crystal	symmetry	system	method	remark	result
Sr3AlAs3	Cmce	-	r2SCAN+rVV10	-	calculated smallest direct band-gap energy Eg,dir 1.27 eV
SrNi2F6	P-31m	-	r2SCAN+U and HSE06	-	static εr 5.8
Lu2Ge2O7	P41212	-	r2SCAN meta-GGA	-	highest longitudinal piezoelectric constant e 0.00 C/m2; longitudinal d_max 0.0 pC/N; largest shear piezoelectric strain coefficient 2.1 pC/N; magnitude of the hydrostatic piezoelectric coefficient dh 0.0 pC/N; max. longitudinal piezo voltage constant g 0.0 mV m/N; largest squared thickness coupling factor 0.0 %
ZnInGaSe2S2	P1	-	r2SCAN meta-GGA	signs depend on the cell's orientation	piezoelectric modulus e21 0.00 C/m2; piezoelectric modulus e22 0.01 C/m2; piezoelectric modulus e23 0.01 C/m2; piezoelectric modulus e24 0.07 C/m2; piezoelectric modulus e25 0.14 C/m2; piezoelectric modulus e26 -0.01 C/m2
TiSnO3	P2_1/m	conduction-band electrons	r2SCAN+SOC	-	thermoelectric power at 900 K and a carrier density of 1e+18 cm⁻³ -832 μV K⁻¹; thermoelectric power at 900 K and a carrier density of 1e+19 cm⁻³ -633 μV K⁻¹; thermoelectric power at 900 K and a carrier density of 1e+20 cm⁻³ -435 μV K⁻¹; thermoelectric power at 900 K and a carrier density of 1e+21 cm⁻³ -240 μV K⁻¹
Cu2HgSiSe3S	Cm	-	r2SCAN meta-GGA	signs depend on the cell's orientation	piezoelectric modulus e11 0.18 C/m2; piezoelectric modulus e12 0.03 C/m2; piezoelectric modulus e13 0.05 C/m2; piezoelectric modulus e15 -0.50 C/m2; piezoelectric modulus e24 0.40 C/m2; piezoelectric modulus e26 -0.01 C/m2
SiO2 (silica)	Ibam	conduction-band electrons	r2SCAN+SOC	-	thermoelectric power at 600 K and a carrier density of 1e+18 cm⁻³ -496 μV K⁻¹; thermoelectric power at 600 K and a carrier density of 1e+19 cm⁻³ -301 μV K⁻¹; thermoelectric power at 600 K and a carrier density of 1e+20 cm⁻³ -126 μV K⁻¹
Li2O2 (lithium peroxide)	P-62m	conduction-band electrons	HSE06+SOC	-	thermoelectric power at 900 K and a carrier density of 1e+18 cm⁻³ -806 μV K⁻¹; thermoelectric power at 900 K and a carrier density of 1e+19 cm⁻³ -608 μV K⁻¹; thermoelectric power at 900 K and a carrier density of 1e+20 cm⁻³ -411 μV K⁻¹; thermoelectric power at 900 K and a carrier density of 1e+21 cm⁻³ -221 μV K⁻¹